With LAK on r2SCAN+rVV10 geometries, we obtain for 2H-MoTe2 (P63/mmc) with V on 3.12% of the Mo sites (4.1×10²⁰ cm⁻³) (bulk layered crystal, periodic array of neutral dopants, at the undoped r2SCAN+rVV10 lattice, no spin-orbit coupling) (remark: the same calculation in HSE06 missed its lab check; the sampled k-points may miss some valleys) an optical mass m_opt with the acceptors replaced by host atoms and jellium at the same hole count of 1.15 m_e and an unscreened intraband plasma energy ħω_p of the undoped host cell charged with an equal number of holes in jellium of 0.698 eV.

With TASK on r2SCAN geometries, we obtain for Ta-doped anatase TiO₂ (I41/amd) with 3.12% of the Ti sites substituted (9.1×10²⁰ cm⁻³) (periodic neutral impurities, r2SCAN lattice of the undoped host, spin-orbit coupling neglected) (remark: the same calculation in HSE06 missed its lab check) a m*_opt (undoped host, rigid bands, same electron concentration) of 0.911 m_e and a ħω_p (unscreened, undoped host in the RBA, equal electron density) of 1.18 eV.

With HSE06 on r2SCAN geometries, we obtain for the F-43m BAs host with tin incorporated at 1.56% of the boron lattice positions (5.7×10²⁰ cm⁻³) (periodic neutral impurities, r2SCAN lattice of the undoped host, spin-orbit coupling neglected) (remark: this method missed its lab check) a m*_opt (undoped host, rigid bands, same electron concentration) of 0.325 m_e and a ħω_p (unscreened, undoped host in the RBA, equal electron density) of 1.56 eV.

Calculations on GaP (F-43m) with Te on 3.12% of the P sites (7.7×10²⁰ cm⁻³) (periodic array of neutral dopants, at the undoped r2SCAN lattice, no spin-orbit coupling) with r²SCAN (remark: the same calculation in HSE06 missed its lab check; the sampled k-points may miss some valleys) yield an optical effective mass of the undoped host with the same number of electrons added in a jellium background of 0.419 m_e and an unscreened ωp of the jellium-compensated pristine host at equal electron concentration of 1.59 eV.

Calculations on α-Ga₂O₃:Hf (R-3c) with Hf_Ga on 6.25% of Ga sites, 2.6×10²¹ cm⁻³ (periodic neutral impurities, r2SCAN lattice of the undoped host, spin-orbit coupling neglected) with r²SCAN (remark: the same calculation in HSE06 missed its lab check) yield a m*_opt (undoped host, rigid bands, same electron concentration) of 0.538 m_e and a ħω_p (unscreened, undoped host in the RBA, equal electron density) of 2.58 eV.

Calculations on AlSb (F-43m) with 6.25% of the Al atoms replaced by Be (1.1×10²¹ cm⁻³) (periodic dopant array, charge state q = 0, cell fixed to the undoped r2SCAN+rVV10 lattice, no SOC) with HSE06 on r2SCAN geometries (remark: this method missed its lab check) yield an optical effective mass of the undoped host at the same hole concentration in the rigid-band approximation of 0.437 m_e and an unscreened plasma frequency ħω_p (rigid-band model of the undoped host, same hole density) of 1.84 eV.

With LAK on r2SCAN geometries, we obtain for F-doped anatase TiO₂ (I41/amd) with 0.781% of the O sites substituted (4.6×10²⁰ cm⁻³) (periodic neutral impurities, r2SCAN lattice of the undoped host, spin-orbit coupling neglected) (remark: the same calculation in HSE06 missed its lab check) a m*_opt (undoped host, rigid bands, same electron concentration) of 0.801 m_e and a ħω_p (unscreened, undoped host in the RBA, equal electron density) of 0.887 eV.

Calculations on α-Ga₂O₃:Ta (R-3c) with Ta_Ga on 3.12% of Ga sites, 1.3×10²¹ cm⁻³ (q = 0 dopants in a periodic supercell, undoped-host r2SCAN lattice parameters, 1 site symmetry, scalar-relativistic) with LAK on r2SCAN geometries (remark: the same calculation in HSE06 missed its lab check; another form is close in energy, and other methods may prefer it) yield a m*_opt (undoped host, rigid bands, same electron concentration) of 0.438 m_e and a ħω_p (unscreened, undoped host in the RBA, equal electron density) of 2.02 eV.

Calculations on α-Ga2O3 (R-3c) with Cl on 4.17% of the O sites (2.6×10²¹ cm⁻³) (periodic array of neutral dopants, at the undoped r2SCAN lattice, no spin-orbit coupling) with TASK on r2SCAN geometries (remark: the same calculation in HSE06 missed its lab check) yield a m*_opt (undoped host, rigid bands, same electron concentration) of 0.539 m_e and a ħω_p (unscreened, undoped host in the RBA, equal electron density) of 2.57 eV.

Calculations on α-phase Ga₂O₃ (R-3c) where Nb occupies 1.56% of the Ga sites, dopant density 6.5 × 10²⁰ cm⁻³ (periodic neutral impurities, r2SCAN lattice of the undoped host, spin-orbit coupling neglected) with LAK on r2SCAN geometries (remark: the same calculation in HSE06 missed its lab check; dopant states pin the Fermi level, so the carrier count is an estimate) yield a m*_opt (undoped host, rigid bands, same electron concentration) of 0.270 m_e and a ħω_p (unscreened, undoped host in the RBA, equal electron density) of 0.315 eV.

With LAK on r2SCAN geometries, we obtain for heavily In-doped Si₃Ge (P-4m2) with 0.521% substitution on the Si sublattice (1.9×10²⁰ cm⁻³) (chemically ordered alloy, supercell of neutral dopants, mm2 dopant site with 2 Si and 2 Ge nearest neighbors, lattice constants from undoped r2SCAN, SOC not included) (remark: the same calculation in HSE06 missed its lab check; another form is close in energy, and other methods may prefer it) an optical effective mass of the undoped host at the same hole concentration in the rigid-band approximation of 0.328 m_e and an unscreened plasma frequency ħω_p (rigid-band model of the undoped host, same hole density) of 0.890 eV.

Calculations on Sb-doped anatase TiO₂ (I41/amd) with 3.12% of the Ti sites substituted (9.1×10²⁰ cm⁻³) (periodic neutral impurities, r2SCAN lattice of the undoped host, spin-orbit coupling neglected) with TASK on r2SCAN geometries (remark: the same calculation in HSE06 missed its lab check) yield a m*_opt (undoped host, rigid bands, same electron concentration) of 0.911 m_e and a ħω_p (unscreened, undoped host in the RBA, equal electron density) of 1.18 eV.